HISS gives the Zn_Hf defect in ordered Hf0.5Zr0.5O2 (space group Pc) (total magnetization (μB): 1 for q = -1, 0 for q = -2) (remark: one charge is never the lowest (negative U); the host also self-traps holes; from an extrapolated curve; such barriers missed their lab check, and real ones can be far lower) a classical hole trapping barrier from configuration-coordinate potential energy curves, defect charge -2 before capture of 0.00 eV. DD-r2SCAN gives the Au_Si-Si_i associate in c-silicon (spin magnetic moments of 1 and 0 μB in charge states 0 and -1, respectively, metastable in charge state -1) (remark: it has rearranged away from the named sites; one charge is never the lowest (negative U); such barriers missed their lab check, and real ones can be far lower) a classical electron-capture energy barrier from the crossing of the configuration-coordinate curves, initial charge 0 of 0.18 eV and a ΔEb for e⁻ capture (Marcus), initial charge state 0 of 0.15 eV. HISS predicts that vanadium (V, which isn't a vacancy) on Hf's site in HfSiO4 (space group I41/amd) (net spin 1 μB at charge 0 and 2 μB at charge -1) (remark: the carrier changes its orbital on the way; from an extrapolated curve; such barriers missed their lab check, and real ones can be far lower) has a classical hole trapping barrier from configuration-coordinate potential energy curves, defect charge -1 before capture of 0.64 eV. DD-r2SCAN gives the Os_Ge defect in rutile germania (space group P4_2/mnm) (total magnetization (μB): 2 for q = 0, 1 for q = -1) (remark: such barriers missed their lab check, and real ones can be far lower) a classical electron-capture energy barrier from the crossing of the configuration-coordinate curves, initial charge 0 of 0.00 eV and a ΔEb for e⁻ capture (Marcus), initial charge state 0 of 0.00 eV. DD-r2SCAN gives the H_i defect in zinc-blende ZnS (space group F-43m) (total magnetization (μB): 1 for q = 0, 0 for q = -1) (remark: one charge is never the lowest (negative U); such barriers missed their lab check, and real ones can be far lower) a classical electron-capture energy barrier from the crossing of the configuration-coordinate curves, initial charge 0 of 0.54 eV, a ΔEb for e⁻ capture (Marcus), initial charge state 0 of 0.23 eV and a Marcus barrier for hole capture in charge state -1 of 0.21 eV. DD-r2SCAN predicts that Cl on O's site in Cu2O (space group Pn-3m) (net spin 1 μB at charge 0 and 0 μB at charge -1, in a metastable form at charge 0) (remark: it has rearranged away from the named sites; one charge is never the lowest (negative U); from an extrapolated curve; such barriers missed their lab check, and real ones can be far lower) has a classical hole trapping barrier from configuration-coordinate potential energy curves, defect charge -1 before capture of 1.05 eV. r2SCAN gives the Tc_In defect in bixbyite indium(III) oxide (In site with 6 O ligands, mean bond length 2.19 Å, net spin moment 1 μB when the charge is +3 and 2 μB when it is +2) (remark: the host also self-traps holes; such barriers missed their lab check, and real ones can be far lower) a classical hole trapping barrier from configuration-coordinate potential energy curves, defect charge +2 before capture of 0.09 eV and a Marcus barrier for hole capture in charge state +2 of 0.09 eV. r2SCAN gives the Mg_Hf-V_O associate in monoclinic hafnia (O site with 3 Hf ligands, mean bond length 2.08 Å, net spin moment 1 μB when the charge is +1 and 0 μB when it is 0) (remark: one charge is never the lowest (negative U); the host also self-traps holes; from an extrapolated curve; such barriers missed their lab check, and real ones can be far lower) a classical hole trapping barrier from configuration-coordinate potential energy curves, defect charge 0 before capture of 0.22 eV and a Marcus barrier for hole capture in charge state 0 of 0.24 eV. DD-r2SCAN gives Cu on La's site in hexagonal La2O3 (space group P-3m1) (net spin 1 μB at charge +1 and 0 μB at charge 0) (remark: it has rearranged away from the named sites; the same atoms are lower as another defect; the host also self-traps holes; from an extrapolated curve; such barriers missed their lab check, and real ones can be far lower) a classical hole trapping barrier from configuration-coordinate potential energy curves, defect charge 0 before capture of 0.01 eV. HISS predicts that a Re substitutional on Sn in rutile tin dioxide (space group P4_2/mnm) (M_tot = 1 μ_B at q = +2, M_tot = 2 μ_B at q = +1) (remark: such barriers missed their lab check, and real ones can be far lower) has a classical electron-capture energy barrier from the crossing of the configuration-coordinate curves, initial charge +2 of 0.31 eV, a ΔEb for e⁻ capture (Marcus), initial charge state +2 of 0.26 eV, a classical hole trapping barrier from configuration-coordinate potential energy curves, defect charge +1 before capture of 0.33 eV and a Marcus barrier for hole capture in charge state +1 of 0.33 eV. HSE06 predicts that the C_N-V_Al associate in wurtzite aluminum nitride (space group P6_3mc) (total magnetization (μB): 1 for q = -1, 0 for q = -2) (remark: one charge is never the lowest (negative U); from an extrapolated curve; such barriers missed their lab check, and real ones can be far lower) has a classical hole trapping barrier from configuration-coordinate potential energy curves, defect charge -2 before capture of 2.05 eV. HSE06 predicts that Cl on Te's site in ZnTe (space group F-43m) (net spin 1 μB at charge 0 and 0 μB at charge -1) (remark: one charge is never the lowest (negative U); one vibration describes it poorly; such barriers missed their lab check, and real ones can be far lower) has a classical electron-capture energy barrier from the crossing of the configuration-coordinate curves, initial charge 0 of 0.20 eV and a classical hole trapping barrier from configuration-coordinate potential energy curves, defect charge -1 before capture of 0.98 eV.